Computed values

At the r2SCAN + harmonic transition-state theory level, the oxygen vacancy near the interface of a HfO2/SiO2 bilayer on (001)-oriented Si0.5Ge0.5 strained to the lattice parameter of Si (0.7 Å into the amorphous SiO2 from interface 1, the upper (001) face of Si0.5Ge0.5 against SiO2, total charge 0, reaction: Si-Si + H2O → Si-OH + H-Si) (remark: one path at one site in one model; only H's modes are counted; no tunnelling; not checked against measurements) shows a hydrogen/deuterium rate ratio of the forward reaction at 125 °C of 3.7, a hydrogen/deuterium rate ratio of the forward reaction at 400 °C of 2.4, a kr,H/kr,D at 125 °C of 2.0 and a kr,H/kr,D at 400 °C of 1.6.
According to RPBE at r2SCAN's lattice, the hydrogen–nitrogen complex (H_{i}–N_{O}) in θ-Al2O3 in C2/m, #12 (charge 0, at a 3-fold site of O, Cs symmetry, local vibrational mode: the highest of 2, mainly a stretch of N-H) has a harmonic wavenumber of 3488 1/cm.